| crystal | space group | method | result |
|---|---|---|---|
| FrCl4F | C2/m | r2SCAN+rVV10 shifted to the HSE06 gap | theoretical absorption edge offset above E<sub>g</sub> 0.04 eV; E<sub>onset</sub> (direct absorption, α = 10/μm) 3.94 eV; absorption coefficient at 589 nm from direct transitions 0.00 per μm; photovoltaic efficiency limit of a 0.5 μm film from direct optical transitions 0.1 % |
| SrCd<sub>3</sub>O<sub>4</sub> (strontium cadmium oxide) | Cmmm, no. 65 | r²SCAN | cadmium 4d occupation number per atom 9.9; VBM-referenced center of mass of the occupied Cd 4d partial DOS -6.71 eV; oxygen 2p occupation number per atom 5.3; VBM-referenced center of mass of the occupied O 2p partial DOS -1.75 eV |
| Rb<sub>3</sub>CaMg<sub>2</sub>F<sub>9</sub> (rubidium calcium magnesium fluoride) | P-3m1, no. 164 | r2SCAN shifted to the HSE06 gap | static refractive index n(0) 1.45; clamped-ion dielectric permittivity ε(∞) 2.10; refractive index at 589 nm 1.46; birefringence in the long-wavelength limit 0.001; optical birefringence at 589 nm 0.001; Abbe number 110 |
| Nb<sub>2</sub>RhSi<sub>2</sub> (niobium rhodium silicide) | P4/mbm, no. 127 | r²SCAN | real part ε<sub>1</sub> of the complex permittivity for 633 nm light 4.5; absorptive part ε<sub>2</sub> of the complex permittivity for 633 nm light 27 |
| Br1 H1 Sr1 | P4/nmm, no. 129 | r²SCAN | hydrogen 1s occupation number per atom 1.7; VBM-referenced center of mass of the occupied H 1s partial DOS -0.72 eV; bromine 4p occupation number per atom 5.8; VBM-referenced center of mass of the occupied Br 4p partial DOS -2.05 eV |
| La2IrPt3Ge4 | P-4m2 | r²SCAN | modulus of hydrostatic compression 140 GPa |
| Ni<sub>3</sub>Pt<sub>2</sub>Cu<sub>2</sub> intermetallic | C2/m, no. 12 | r²SCAN | elastic stiffness constant C<sub>44</sub> 89.8 GPa; elastic stiffness constant C<sub>55</sub> 62.2 GPa; elastic stiffness constant C<sub>66</sub> 108 GPa; elastic stiffness constant C<sub>15</sub> -37.9 GPa; elastic stiffness constant C<sub>25</sub> 0.9 GPa; elastic stiffness constant C<sub>35</sub> 37.7 GPa |
| As2 Ba2 Mn1 O8 | P2<sub>1</sub>/c, no. 14 | r2SCAN+U | arsenic 4p occupation number per atom 1.2; VBM-referenced center of mass of the occupied As 4p partial DOS -5.53 eV; oxygen 2p occupation number per atom 5.1; VBM-referenced center of mass of the occupied O 2p partial DOS -3.28 eV |
| C<sub>5</sub>H<sub>5</sub>F<sub>3</sub>N<sub>2</sub>O<sub>3</sub> | P2<sub>1</sub>/c, no. 14 | HSE06 | theoretical E<sub>g</sub> 4.53 eV |
| Sc<sub>3</sub>PtO (scandium platinum oxide) | Cmcm, no. 63 | r²SCAN | interband ε<sub>2</sub> at 0.5 eV 61; interband ε<sub>2</sub> at 0.75 eV 29; interband ε<sub>2</sub> at 1 eV 24; interband ε<sub>2</sub> at 1.25 eV 30; interband ε<sub>2</sub> at 1.5 eV 22; interband ε<sub>2</sub> at 2 eV 13 |
| Ti<sub>3</sub>Ru<sub>2</sub>Sn<sub>3</sub> intermetallic | P-62m, no. 189 | r²SCAN | mean Bader basin volume V<sub>Bader</sub> of Ti 10.6 Å^3; mean Bader basin volume V<sub>Bader</sub> of Ru 20.8 Å^3; mean Bader basin volume V<sub>Bader</sub> of Sn 22.8 Å^3 |
| Sr<sub>2</sub>Ir<sub>4</sub>SnGe<sub>3</sub> (strontium iridium tin germanide) | P-4m2, no. 115 | HSE06 | theoretical E<sub>g</sub> 0.00 eV |